Computed values

compound	space group	system	theory	result
MoMnSe4	Cm	-	r2SCAN	Néel temperature TN 381 K
FeS2O6 (iron(II) dithionate)	P-1	at 300 K	r2SCAN+U	percent of heat-carrying phonon scattering due to four-phonon processes 9; coherences' conductivity κC as a percentage of total lattice thermal conductivity 10